First-principles data

PbSiO₃ in Pm3̄m, cubic, biaxially strained by +1.6% in the (111) plane | PBE+SOC | hole effective mass mh* harmonically averaged over directions: 0.500 mₑ
ordered InP₀.₆As₀.₄ in Cm, monoclinic | PBE+D3(BJ) (remark: doubtful: it includes the strain energy of another functional's geometry) | ΔHf: -0.20 eV/atom
Hg₂Ga in P6̄2m, hexagonal | PET-OMat-S (machine-learned potential) | elastic stiffness coefficient c44: 3.08 GPa
MgInGe in F4̄3m, cubic | GGA-PBE | atomic volume: 25.6 A^3/atom
marcasite-type RuP₂ in Pnnm, orthorhombic | r2SCAN0 | theoretical band gap Eg: 1.91 eV [experiment: optical gap 1.0 eV (ceramic, 298 K, approximate, sintered, diffuse reflectance)]
α-BeCl₂, +4.5% axial strain along [001] at fixed cross-section | rev-vdW-DF2 | electron effective mass: 0.43 mₑ
TaW₂MoN₄ in P3m1, trigonal, biaxially strained by +2.4% in the (0001) plane | GGA-PBEsol | N(E) within ~0.2 eV of EF: 0.722 states/eV per atom | total energy per atom referenced to zero strain: 11.09 meV/atom | mean in-plane stress (negative in compression): 6.254 GPa
Ta2O5 in I4/mmm | GGA-PBE (remark: doubtful: it includes the strain energy of another functional's geometry) | ΔHf: -2.69 eV/atom [experiment: Ta2O5 (phase not stated): formation enthalpy -2040 kJ/mol (298 K)]
ordered Hf₀.₅Zr₀.₅GeO₄ in I4̄, tetragonal, biaxially strained by +2% in the (100) plane | GGA-PBE | total energy per atom referenced to zero strain: 8.968 meV/atom | mean in-plane stress (negative in compression): 6.589 GPa
HfSnI₈ in P2, monoclinic | PBE+D3(BJ) (remark: doubtful) | hole effective mass mh* harmonically averaged over directions: 0.732 mₑ
Na₂FeO₃ in Cmc2₁, orthorhombic | PBE0 | magnetization M: 0.00 μB per atom
ordered Ba₀.₅Sr₀.₅Hf₀.₅Zr₀.₅O₃ in P2/m, monoclinic, at 2 gigapascals | HSE06@PBE | theoretical band gap Eg: 5.20 eV